Within rev-vdW-DF2, an ordered monolayer of the phosphonic acid C12H27O3P (R-PO(OH)2 → RPO3H* + ½ H2, R = dodecyl) on clean Au(111) (4.58 molecules/nm², 1 per cell) (remark: this kind of calculation missed its lab check; such changes were mostly too negative; without the herringbone reconstruction) is found to have a work-function modification Δϕ due to the coating of -1.18 eV.
An ordered monolayer of the thiol C12H10S (R-SH → RS* + ½ H2, R = biphenyl-4-yl) on clean Pt(111) (3.75 molecules/nm², 1 per cell) was studied in r2SCAN+rVV10 on rev-vdW-DF2 geometries (remark: this kind of calculation missed its lab check; such changes were mostly too negative), where its work-function modification Δϕ due to the coating equals -1.99 eV.
An ordered monolayer of the carboxylic acid C7HF5O2 (R-COOH → RCOO* + ½ H2, R = pentafluorophenyl) on bare Cu(111) (3.64 molecules per nm², 2 per cell) was studied in rev-vdW-DF2 (remark: this kind of calculation missed its lab check; such changes were mostly too negative), where its work-function modification Δϕ due to the coating equals 0.24 eV.
An ordered monolayer of the aminosilane C6H17NSi (O-H* + R-SiMe2(NMe2) → O-SiMe2R* + HNMe2, R = ethyl) on β-Si3N4(0001) with 6.0 OH and 6.0 NH per nm² (2 molecules per nm², 1 per cell) was studied in r2SCAN+rVV10 on rev-vdW-DF2 geometries (remark: this kind of calculation missed its lab check; such changes were mostly too negative), where its work function change upon coating (vacuum level shift, no band bending) equals -1.12 eV.
An ordered monolayer of the alkyne C6H10 (Si-H* + R-C≡CH → Si-CH=CHR*, R = butyl) on H-terminated Si(111) (one H per surface Si atom) (5.21 molecules/nm², 2 per cell) was studied in r2SCAN+rVV10 on rev-vdW-DF2 geometries (remark: this kind of calculation missed its lab check; such changes were mostly too negative), where its work function change upon coating (vacuum level shift, no band bending) equals -1.16 eV.
Within rev-vdW-DF2, an ordered monolayer of the amine C6H7N (R-NH2 → RNH2*, R = phenyl) on bare α-Al2O3(0001) (3.41 molecules per nm², 2 per cell) (remark: this kind of calculation missed its lab check; such changes were mostly too negative) is found to have a work function change upon coating (vacuum level shift, no band bending) of -1.84 eV.
Within r2SCAN+rVV10 on rev-vdW-DF2 geometries, an ordered monolayer of the alcohol C18H38O (R-OH → RO* + H*, R = octadecyl, H* on a surface anion) on pristine (001) facet of monoclinic-phase WO3 (3.69 molecules/nm², 2 per cell) (remark: this kind of calculation missed its lab check; such changes were mostly too negative; protons moved, so the layer isn't quite the equation's product) is found to have a work function change upon coating (vacuum level shift, no band bending) of -1.81 eV.
Within rev-vdW-DF2, an ordered monolayer of the phosphonic acid C12H27O3P (R-PO(OH)2 → RPO3* + H2, R = dodecyl) on clean Ru(0001) (4.54 molecules/nm², 2 per cell) (remark: this kind of calculation missed its lab check; such changes were mostly too negative) is found to have a work-function modification Δϕ due to the coating of -1.24 eV.
An ordered monolayer of the thiol C12H23F3S (R-SH → RS* + ½ H2, R = 12,12,12-trifluorododecyl) on clean Co(0001) (4.76 molecules/nm², 1 per cell) was studied in optB88-vdW on rev-vdW-DF2 geometries (remark: this kind of calculation missed its lab check; such changes were mostly too negative; noisy by about 0.05 eV), where its work-function modification Δϕ due to the coating equals -0.20 eV.
An ordered monolayer of the carboxylic acid C3H6O2 (R-COOH → RCOO* + H*, R = ethyl, H* on a surface anion) on bare monoclinic HfO2(-111) (2.29 molecules per nm², 1 per cell) was studied in BEEF-vdW on rev-vdW-DF2 geometries (remark: this kind of calculation missed its lab check; such changes were mostly too negative), where its work function change upon coating (vacuum level shift, no band bending) equals -1.33 eV.
Within optB88-vdW on rev-vdW-DF2 geometries, an ordered monolayer of the phosphonic acid C11H25O3P (R-PO(OH)2 → RPO3H* + H*, R = undecyl, H* on a surface anion) on bare Cu2O(111) (4.84 molecules per nm², 3 per cell) (remark: this kind of calculation missed its lab check; such changes were mostly too negative; a non-stoichiometric surface may be more stable; not every molecule is bonded to the surface; protons moved, so the layer isn't quite the equation's product; includes a rearrangement of the surface) is found to have a work function change upon coating (vacuum level shift, no band bending) of -1.05 eV.
Within optB88-vdW on rev-vdW-DF2 geometries, an ordered monolayer of the aminosilane C16H37NSi (O-H* + R-SiMe2(NMe2) → O-SiMe2R* + HNMe2, R = dodecyl) on α-cristobalite SiO2(101) slab with a single-silanol surface coverage of 4.9 per nm² (2.45 molecules/nm², 2 per cell) (remark: this kind of calculation missed its lab check; such changes were mostly too negative) is found to have a work function change upon coating (vacuum level shift, no band bending) of -0.63 eV.